Relaxed structures from a DFT study of the gas-phase abstraction Ru(CH2CHCHCH2)(PhEt) + F → Ru(cyclo[C(CHCH3)CHCHCHCHCH])(CH2CHCHCH2) + HF; PhEt: ethylbenzene

They can include metastable forms and fragments. Learned potentials proposed many of the starting structures.

The reactants' complex (12 C, 1 F, 16 H and 1 Ru atoms, doublet), relaxed in ωB97X-D3(BJ):
30
pbc="F F F"
Ru 0.284 1.198 0.504
C 1.042 2.77 1.603
H 1.688 2.548 2.46
H 1.455 3.527 0.925
C -0.38 2.696 1.822
H -0.799 2.458 2.805
C -1.227 2.68 0.685
H -2.288 2.444 0.81
C -0.596 2.7 -0.607
H -1.221 2.424 -1.465
H 0.154 3.466 -0.847
C 1.377 -1.657 -2.635
H 1.83 -2.16 -3.504
H 2.166 -1.195 -2.025
H 0.738 -0.842 -3.01
C 0.561 -2.651 -1.799
H 1.203 -3.489 -1.485
H -0.245 -3.085 -2.415
C -0.048 -2.012 -0.571
C -1.093 -1.085 -0.704
H -1.501 -0.871 -1.696
C -1.653 -0.458 0.42
H -2.531 0.181 0.305
C -1.127 -0.721 1.701
H -1.57 -0.253 2.584
C -0.084 -1.648 1.835
H 0.322 -1.867 2.826
C 0.437 -2.292 0.713
H 1.259 -3.003 0.829
F 1.847 0.197 -0.066

The reactants' complex (12 C, 1 F, 16 H and 1 Ru atoms, doublet), relaxed in ωB97X-D3(BJ):
30
pbc="F F F"
Ru 0.227 1.244 0.447
C 0.954 2.896 1.446
H 1.656 2.744 2.273
H 1.289 3.646 0.718
C -0.447 2.754 1.744
H -0.799 2.531 2.756
C -1.351 2.649 0.656
H -2.389 2.36 0.849
C -0.792 2.654 -0.668
H -1.447 2.312 -1.479
H -0.102 3.449 -0.976
C 1.442 -1.731 -2.586
H 1.905 -2.259 -3.434
H 2.22 -1.216 -2.005
H 0.775 -0.953 -2.992
C 0.664 -2.711 -1.699
H 1.336 -3.512 -1.351
H -0.129 -3.201 -2.289
C 0.041 -2.038 -0.498
C -1.043 -1.164 -0.663
H -1.467 -1.013 -1.66
C -1.622 -0.51 0.436
H -2.527 0.084 0.3
C -1.075 -0.691 1.722
H -1.532 -0.203 2.587
C 0.01 -1.563 1.889
H 0.434 -1.717 2.885
C 0.55 -2.234 0.792
H 1.403 -2.902 0.933
F 1.816 0.293 -0.134
